First-principles data

- MgBeF4 [C2/m, monoclinic]: r2SCAN meta-GGA ΔE_f -3.59 eV per atom
- Na2TeI2Cl4 [C2/m, monoclinic]: r2SCAN+rVV10 ΔE_f -1.11 eV per atom
- Hf4CuSi4 [C2/m]: r2SCAN meta-GGA ΔE_f -0.79 eV per atom
- ThHg2 [P63/mmc]: r2SCAN meta-GGA ΔE_f -0.36 eV per atom
- Ca2ScNbO6 [C2/m]: r2SCAN meta-GGA ΔE_f -3.40 eV per atom
- SrTl2Ga2 [I4/mmm, tetragonal]: r2SCAN meta-GGA ΔE_f -0.29 eV per atom
- SrBAsO5 [P3121]: r2SCAN meta-GGA ΔE_f -2.40 eV per atom
- Sr2Pd2Cd [Immm, orthorhombic]: r2SCAN+rVV10 ΔE_f -0.59 eV per atom